DFT results

With HSE06-D3(BJ)//r2SCAN+rVV10, we obtain for the reaction PH2C(CH3)3(g) → PHC(CH3)3* + H* (dissociative adsorption; PHC(CH3)3 goes to the Si rest atom and H to the Si adatom) at an adatom and the nearest rest atom (bare Si and bare Si) on 2×2 adatom structure of clean Si(111) (surface cell area 1.54 nm²) (remark: r2SCAN+rVV10 missed its lab check on barriers; the path was followed in a higher electronic state) a transition-state energy (relative to the separated reactants) of -1.09 eV and a reverse barrier of 1.26 eV.

With rev-vdW-DF2 on r2SCAN+rVV10 geometries, we obtain for the reaction Ge-Ge + H2S → Ge-SH + H-Ge of one molecule with one Ge-Ge bond in GeSe in non-crystalline form (one scissile bond of 2.59 Å chosen for a low-energy transition state, 3 Se and 1 Ge around the attacked Ge, 2 Se and 2 Ge around the leaving Ge at 95°, 100° and 168° to the scissile bond) (remark: barely checked against measurements; a learned potential made the glass; other bonds change too; probably about 0.2 eV too low, to judge by coupled cluster on molecules; a higher saddle may lie on the way) a transition-state energy (relative to the free gas and the empty glass) of 1.09 eV and an activation barrier (from the molecule's lowest state beside the bond) of 1.03 eV.

Calculations on the reaction Si-CH3 + H2S → Si-SH + CH4 of one molecule with one Si-CH3 bond in porous low-k organosilicate glass (SiCOH) with two methyl groups per three Si atoms (simulated as Si₂₇C₁₈O₄₅H₅₄) (at one 1.84 Å bond picked as typical, with the attacked Si bonded to O at 1.62, O at 1.62, O at 1.64 and C at 1.84 Å, and the leaving C to H at 1.09, H at 1.09, H at 1.09 and Si at 1.84 Å at angles of 111°, 111° and 111° to the bond) with r2SCAN+rVV10 (remark: barely checked against measurements; the glass is a bond-switching model; probably about 0.2 eV too low, to judge by coupled cluster on molecules) yield a transition-state energy (relative to the free gas and the empty glass) of 2.22 eV and an activation barrier (from the molecule's lowest state beside the bond) of 2.57 eV.